Calculated properties

Compound  Space group  System  Method  Remark  Result
monoclinic BaSi₄O₉  C2  -  HISS  -  bulk modulus B0 166 GPa
tetragonal TiHfCa₂O₆  I4/m  under 3 GPa  HSE06  -  volume strain εV -1.609 %
MnNi7  Fm-3m  -  LDA  -  DOS near EF (about ±0.2 eV) 1.464 states/eV per atom; spin polarization near the Fermi level -41.42 %; maximum local spin moment 2.848 Bohr magnetons
ZrMo2O8  P-3m1  at 3 GPa  r2SCAN+rVV10  -  hole eff. mass (directional harmonic avg.) 2.180 m_0
NiCdF6  R-3  -1% uniaxial strain along [0001]  HSE06  -  theoretical minimum direct band gap 3.857 eV; hole eff. mass (directional harmonic avg.) 3.234 m_0
monoclinic MoVGe₃As  Cm  -  MACE-MPA-0 (machine-learned potential)  -  bulk modulus B0 128 GPa
orthorhombic CTe₂  Pbcn  -1.6% (001) biaxial strain  LDA  doubtful  conduction-band effective mass 0.62 m_0
orthorhombic PbMgRbCs  Ama2  -  PBEsol  -  volume 44.9 Å³ per atom
monoclinic AuAgPd₈  P2/m  -  SevenNet-0 (machine-learned potential)  -  volume 15.9 Å³ per atom
FeZn3O4  Amm2  spins up-up-down  PBEsol  -  average nearest-neighbour interatomic distance 1.952 Å
tetragonal In₃WV₄  P4/mmm  -  PBEsol  -  theoretical Eg 0.00 eV
tetragonal InNi₄La₂Si₃  P-4m2  uniaxially strained by -4.5% along [100]  r²SCAN  -  volume 16.8 Å³ per atom